{"formula": "Mo2RhPt", "sg": "Pmm2", "xc": "r²SCAN", "interband contribution to ε_2 at 3 eV": 33, "interband contribution to ε_2 at 5 eV": 11}
{"formula": "CsBa2LaBr8", "sg": "Pmmm", "xc": "HSE", "theoretical smallest direct gap [eV]": 4.45, "theoretical fundamental gap including spin–orbit effects [eV]": 4.40, "theoretical minimum vertical band gap in the presence of SOC [eV]": 4.40}
{"formula": "Sr2Ag3In4Ge", "sg": "P-4m2", "xc": "r²SCAN", "intensity reflection coefficient at 450 nm [%]": 52, "intensity reflection coefficient at 550 nm [%]": 56, "intensity reflection coefficient at 633 nm [%]": 64, "intensity reflection coefficient at 650 nm [%]": 64}
{"formula": "Sn2SiSe4", "sg": "P21/m", "xc": "r2SCAN+rVV10", "closest Si–Se contact distance [Å]": 2.27, "closest Sn–Se contact distance [Å]": 2.71}
{"formula": "Y₄RuZn₃", "sg": "Pmmm", "xc": "r²SCAN", "4d orbital population per Y atom (occupied states)": 2.4, "yttrium 4d band centre (filled states only, Fermi level at zero) [eV]": -1.77, "4d orbital population per Ru atom (occupied states)": 7.5, "ruthenium 4d band centre (filled states only, Fermi level at zero) [eV]": -1.73, "3d orbital population per Zn atom (occupied states)": 9.9, "zinc 3d band centre (filled states only, Fermi level at zero) [eV]": -7.22}
{"formula": "Dy₆TeO₁₂", "sg": "R3̄", "xc": "r²SCAN", "cell volume per atom [Å³ per atom]": 13.5}
{"formula": "K2PbSnBr6", "sg": "R3", "xc": "r2SCAN+rVV10", "heat of formation [eV per atom]": -1.34}
{"formula": "ScCu2Zn2Ga2", "sg": "C2/m", "xc": "r²SCAN", "width of the photon-energy range with hyperbolic dispersion [eV]": 0.00, "⟨ε_2^inter⟩ (800–2500 nm)": 38}